Calculated properties

## Mg$_2$V$_2$IBr$_7$ [Cm]
vdW-DF-cx results
remark: not the ground state; doubtful: it includes the strain energy of another functional's geometry
formation energy referenced to the P2/m phases of MgVI$_4$ and MgVBr$_4$: 4.256 meV atom⁻¹